Calculated properties

Within DFT-r2SCAN, cubic La6 Ni6 P17 (space group I-43m) is found to have an electrons per atom (filled shells, La 5d) of 2.0, a band centre from the Fermi level (filled shells, La 5d) of -3.21 eV, an electrons per atom (filled shells, La 4f) of 0.2, a band centre from the Fermi level (filled shells, La 4f) of -1.87 eV, an electrons per atom (filled shells, Ni 3d) of 8.8 and a band centre from the Fermi level (filled shells, Ni 3d) of -2.37 eV.